Ag2CuPS4 (Ama2) by MACE-MPA-0 (machine-learned potential) → ΔH_f -0.21 eV atom⁻¹
Mn4NbTi (P-3m1) by r2SCAN meta-GGA (remark: doubtful: it includes the strain energy of another functional's geometry) → ΔH_f 0.04 eV atom⁻¹
Au4Bi3Sb (I4/mmm) by PET-OMat-S (machine-learned potential) → ΔH_f -0.01 eV atom⁻¹
ZrHf5O2 (C2) by BEEF-vdW (remark: doubtful: it includes the strain energy of another functional's geometry) → ΔH_f -1.35 eV atom⁻¹
Al4Ru5Ta (P4/mmm) by DFT (PBEsol) → ΔH_f -0.62 eV atom⁻¹
vanadium diboride (R-3m) by PET-OMat-S (machine-learned potential) → ΔH_f -0.61 eV atom⁻¹; vs observed: VB2 (P6/mmm): formation enthalpy = -48.7 kcal/mol, or -0.704 eV/atom (298 K)
Sn2TaSc3 (P-3m1) by revTPSS (remark: doubtful: it includes the strain energy of another functional's geometry) → ΔH_f -0.48 eV atom⁻¹
Al4GaInN2P4 (Cm) by rSCAN (remark: doubtful: it includes the strain energy of another functional's geometry) → ΔH_f -0.71 eV atom⁻¹